Calculated properties

compound; space group; method; energy of the lowest plasmon for the best-conducting or the mean polarisation [eV]
Sr2AgZn3; Imm2, No. 44; r2SCAN, for the best-conducting or the mean polarisation; 9.59
YB6; Pm-3m; r2SCAN, for the best-conducting or the mean polarisation; 1.89